Computed values

Q: What does PBEsol give for ordered In0.5Ga0.5Sb (P3m1) ((0001) biaxial strain, ε = -2%)?
A: The strain energy is 8.229 meV/atom and the avg. in-plane stress (+ = tension) is -2.122 GPa.

Task: estimate the PET-OMat-S (machine-learned potential) result for Ir7Ni (C2/m) (+1.2% biaxial strain in the (100) plane).
Answer: strain energy 8.006 meV/atom and avg. in-plane stress (+ = tension) 7.364 GPa